- Ba<sub>4</sub>Na<sub>4</sub>Se<sub>3</sub>SF<sub>4</sub> (I4mm): HSE06 hybrid DFT D<sub>calc</sub> 4.282 g/cm3, average nearest-neighbour interatomic distance 2.734 Å, lattice parameter a 6.219 Å, length of lattice vector c 19.77 Å, mean bond length at the Se site for 4-fold coordination 2.873 Å, mean bond length at the S site for 4-fold coordination 2.783 Å
- In<sub>5</sub>NP<sub>2</sub>As<sub>2</sub>(010) (Cm), 8.2 Å film: HSE06 hybrid DFT theoretical minimum direct energy gap 1.530 eV
- Cd<sub>2</sub>InSbO<sub>6</sub> (R3), neutral H<sub>i</sub>, 30-atom cell, from the pure elements: SevenNet-0+D3(BJ) (machine-learned potential) ΔE<sub>f</sub> -0.11 eV
- Hf<sub>2</sub>MoPtSi<sub>2</sub> (Pmn2<sub>1</sub>): DFT (PBEsol) theoretical energy gap 0.00 eV
- HfZrAu<sub>2</sub>Ge<sub>4</sub> (P4mm): r2SCAN+SOC electronic density of states near the Fermi level (within about 0.4 eV) 0.407 states/eV per atom
- InGaAl4P2Sb4 (Cm): r2SCAN+D3(BJ)-ATM+SOC electron effective mass 0.21 m₀
- HfMo2O8 (P-3m1), sheet, 2 layers: DFT-LDA ionisation energy 9.09 eV
- SrCo<sub>2</sub>Ga<sub>3</sub> (Cmcm): WC electronic density of states near the Fermi level (within about 0.4 eV) 0.736 states/eV per atom
- WMoGe<sub>2</sub>(11-20) (P-6m2), 11.1 Å film: r2SCAN+SOC electronic density of states near the Fermi level (within about 0.2 eV) 0.375 states/eV per atom
- La<sub>2</sub>CoAg (P2<sub>1</sub>/m): HSE06 hybrid DFT electronic density of states near the Fermi level (within about 0.2 eV) 0.547 states/eV per atom
- V<sub>2</sub>MoAl (P4<sub>2</sub>/mmc): r2SCAN+SOC ΔH<sub>f</sub> -0.20 eV per atom
- Cu2GeSTe2 (Cm), neutral Cu-on-Ge antisite, 30-atom cell: r2SCAN meta-GGA electronic density of states near the Fermi level (within about 0.4 eV) 0.432 states/eV per atom
- Ta<sub>2</sub>WTiC<sub>4</sub> (Cmmm): r2SCAN+SOC electronic density of states near the Fermi level (within about 0.4 eV) 0.319 states/eV per atom
- Zr3CrSe6 (R-3), Hf substituting for Zr (site 2 of 2), 1 in 9: PBEsol+DMFT largest lasting magnetic moment of any d shell in the paramagnetic regime 4.438 μB, largest instantaneous d-shell magnetic moment 4.508 μB
- ZrPdPtSi2 (I-4m2): DFT-LDA (remark: doubtful: it includes the strain energy of another functional's geometry) ΔH<sub>mix</sub> relative to ZrPt<sub>2</sub>Si<sub>2</sub> (I4/mmm) and ZrPd<sub>2</sub>Si<sub>2</sub> (I4/mmm) -14.82 meV per atom
- MgB<sub>2</sub>F<sub>8</sub> (C2/m), sheet, 1 layer: r2SCAN+D3(BJ) ionisation energy 11.18 eV
- Hg<sub>2</sub>AlGa<sub>3</sub>Se<sub>4</sub>Te<sub>4</sub> (C2): r2SCANh (remark: doubtful: it includes the strain energy of another functional's geometry) ΔH<sub>mix</sub> relative to HgGa<sub>2</sub>Se<sub>2</sub>Te<sub>2</sub> (C2) and HgAl<sub>2</sub>Se<sub>2</sub>Te<sub>2</sub> (C2) 0.968 meV per atom
- Ir: optB88-vdW electronic density of states near the Fermi level (within about 0.4 eV) 1.022 states/eV per atom
- Hf<sub>2</sub>Zr<sub>3</sub>S<sub>7</sub>Se<sub>3</sub>, Sn<sub>Hf</sub> (next to 2 S and 4 Se) in a sheet, 1 in 4: HSE06 hybrid DFT theoretical widest band gap in the vicinity of the Fermi level 1.296 eV, theoretical energy gap between occupied and unoccupied states 1.296 eV
- Cd<sub>4</sub>SSe<sub>2</sub>Te (Pma2), neutral Te<sub>Se</sub> (site 1 of 2), 32-atom cell, from the pure elements: r2SCAN+SOC (remark: doubtful: it includes the strain energy of another functional's geometry) ΔE<sub>f</sub> 0.51 eV
- La<sub>2</sub>OSe<sub>2</sub> (Cmcm): DFT (PBEsol) D<sub>calc</sub> 6.272 g/cm3, average nearest-neighbour interatomic distance 2.667 Å, lattice parameter a 4.066 Å, b 13.06 Å, length of lattice vector c 9.007 Å, mean bond length at the O site for 4-fold coordination 2.528 Å
- TiTaAl (P63/mmc): HSE06 hybrid DFT electronic density of states near the Fermi level (within about 0.2 eV) 0.215 states/eV per atom
- Ag<sub>3</sub>TeS<sub>3</sub>F (R3m): DFT (PBEsol) average volume per atom 22.7 Å3/atom
- TiTaMo4 (Cmmm), (010) surface, 9.5 Å film: EV93 theoretical energy gap 0.00 eV
- LaPdGaN (P4/nmm), neutral Ga vacancy, 32-atom cell, from the pure elements: SCAN+rVV10 (remark: doubtful: it includes the strain energy of another functional's geometry) ΔE<sub>f</sub> 2.26 eV
- HfSSe (C2/m), sheet, 5 layers: r2SCAN meta-GGA electron effective mass 0.39 m₀
- Nb2MoCN2 (P3m1), Sb substituting for Nb (next to 3 C and 3 N), 1 in 8: r2SCAN meta-GGA electronic density of states near the Fermi level (within about 0.4 eV) 0.116 states/eV per atom
- NaMnCl<sub>3</sub>(10-11) (R-3), 10.8 Å film: PBEsol+DMFT largest lasting magnetic moment of any d shell in the paramagnetic regime 4.881 μB, largest instantaneous d-shell magnetic moment 4.892 μB
- YPt2Pd3 (R-3m), (0001) surface, 14.0 Å film: HSE06 hybrid DFT electronic density of states near the Fermi level (within about 0.2 eV) 0.398 states/eV per atom
- Zr<sub>4</sub>RuRh(110) (P4/mmm), 9.3 Å film: rMS-RPBEl electronic density of states near the Fermi level (within about 0.2 eV) 0.923 states/eV per atom
- Ca<sub>2</sub>PtPd (P4/mmm), Ag<sub>Pd</sub>, 1 in 8: r2SCAN meta-GGA lattice parameter a 4.930 Å, length of lattice vector c 3.514 Å, ⟨d⟩ from the doped site to its 8 NNs 3.080 Å, relative change in volume per atom 0.862 %
- InGaB<sub>2</sub>As<sub>4</sub> (Cm): DFT (PBEsol) lattice parameter a 12.31 Å, b 3.700 Å, length of lattice vector c 6.674 Å, D<sub>calc</sub> 5.594 g/cm3, average nearest-neighbour interatomic distance 2.197 Å, mean shortest distance from As to any other atom 2.112 Å